Simulation summary

Compound	Symmetry	Case	Method	Remark	Result
BeMgSe₂	Cm	arsenic-on-selenium substitution (As_Se) (next to 1 Be), substitution level 1/24	TASK	-	total magnetization of the cell 0.990 Bohr magnetons; largest on-site spin moment 0.367 Bohr magnetons
Ag₃Cu₂	P4mm	platinum-on-copper substitution (Pt_Cu) (site 4 of 4), substitution level 1/16	rMS-RPBEl	doubtful: it includes the strain energy of another functional's geometry	substitution energy -0.62 eV
Rh₃W	Pmmn	-	r2SCAN+D3(BJ)+SOC	-	computed bandgap energy 0.00 eV
Nb₂PdS₃Se₃	Cm	2D form, 1L	r2SCAN+D3(BJ)	-	energy of cleavage 0.44 J/m2
perovskite strontium hafnium sulfide	Pnma	scandium-on-strontium substitution (Sc_Sr), substitution level 1/8	HSE06	doubtful: it includes the strain energy of another functional's geometry	substitution energy 1.54 eV
Pt₂Rh₃Ru₂	C2/m	-	vdW-DF-cx	-	DOS within ~0.4 eV of EF 1.236 states/eV per atom
AgPd₂Sr₅	Fmmm	neutral silver monovacancy (V_Ag), 32 atoms/cell	r2SCAN	-	DOS within ~0.4 eV of EF 0.593 states/eV per atom
AsLi₆Sb(112̄0) surface	P6̄m2	11.2 Å thick film	HSE06	-	CBM depth below vacuum 3.18 eV
As₂CuPtSr	P4/nmm	neutral copper monovacancy (V_Cu), 30 atoms/cell	HSE06	-	DOS within ~0.4 eV of EF 0.264 states/eV per atom
Ba₃WO₆ (tribarium tungstate)	P2₁/c	nitrogen-on-oxygen substitution (N_O) (site 1 of 3), 4.17% N substitution	HSE06	-	a-axis lattice constant 6.135 Å; lattice parameter b 6.275 Å; c 10.64 Å; average distance from the dopant atom to the nearest neighboring atom 1.975 Å; volumetric strain based on volume per atom 0.550 %
TiCoSn	Pnma	Cd substituting for Sn, 1 in 8	PET-OMAD-S (machine-learned potential)	-	substitution energy 1.23 eV
Sn2SiGe4C	Pm	-	PBEsol	-	DOS within ~0.4 eV of EF 0.192 states/eV per atom; E_mix (ref. Sn₂Ge₅C and Sn₂Si₅C, both Pm) -14.94 meV/atom
Au₂CaSn₂Sr(112̄0) surface	P3̄m1	9.6 Å thick film	optB86b-vdW	-	work function Φ 4.02 eV
AlCo₂Hf₂Pt₂Zn	P4̄m2	-	r2SCAN	-	DOS within ~0.4 eV of EF 0.253 states/eV per atom; spin polarization near the Fermi level 82.92 %; largest on-site spin moment 1.577 Bohr magnetons
AgNi₃PdSn	R3m	-	PET-OMat-S (machine-learned potential)	-	mean atomic volume 14.6 Å³ per atom
Mg2VNi9	P4/mmm	Ti substituting for V, 1 in 4	r2SCAN	-	substitution energy -0.76 eV
B5P3AsSb	R3m	Si substituting for P (site 3 of 3), 1 in 12	r2SCAN	-	substitution energy 1.17 eV
CaF₆Ni₂	C2/m	-	HSE06	-	onset of the high-absorption region (α ≥ 10/μm) 9.333 eV; reflectance R at λ = 589 nm 3.135 %; refractive index at 589 nm 1.430; k (589 nm) 0.000; refractive index at 193 nm 1.539; k (193 nm) 0.007
Co₂PdTi₂	P4/mbm	-	PBEsol	-	mean atomic volume 13.0 Å³ per atom
Fe₂Si₂U(100) surface	I4/mmm	7.8 Å thick film	LDA	doubtful	work function Φ 4.63 eV
IrNi3Si2	Pmc21	Cu substituting for Ni (next to 8 Ni and 5 Si), 1 in 12	PBEsol+DMFT	-	maximum dynamically screened moment of a d shell in the paramagnetic state 0.033 Bohr magnetons; largest equal-time local magnetic moment of any d shell 0.974 Bohr magnetons
As₂BaCdSr(010) surface	Cmc2₁	8.7 Å thick film	HSE06	-	mean nearest-neighbour (NN) spacing 2.894 Å; film thickness t from the outermost nuclear positions 6.643 Å; shortest nearest-neighbor distance 2.650 Å
Co₂Si₃TiZr₂	Cmc2₁	-	r2SCAN+rVV10	-	DOS within ~0.4 eV of EF 0.731 states/eV per atom
MnCO3	P2/c	(001) surface, 11.6 Å film	PBEsol+DMFT	not the ground state	maximum dynamically screened moment of a d shell in the paramagnetic state 4.882 Bohr magnetons; largest equal-time local magnetic moment of any d shell 4.894 Bohr magnetons